According to r2SCAN+rVV10, Pb31MnSe32 (lead manganese selenide) [Pm-3m] has a net spin moment of 0.00 Bohr magnetons per atom.